{"formula": "gaseous BH(NMe3)", "case": "name: hydrido(trimethylamine)boron", "xc": "ωB97M-V//ωB97X-D3(BJ)", "remark": "not checked against measurements; a ground state's spin is unsure", "ionization energy without geometry relaxation [eV]": 6.17, "adiabatic IP [eV]": 5.71}
{"formula": "single Ni atom on unsupported monolayer hexagonal BN with a one-ring, six-atom pore", "xc": "rev-vdW-DF2 on r²SCAN+rVV10 geometries", "remark": "the same calculation in r2SCAN+rVV10 missed its lab check", "binding energy at the most stable site, relative to the free atom (positive = bound) [eV]": 5.33, "energy of the most strongly bound site measured from the adatom state on the pristine sheet [eV]": -4.22}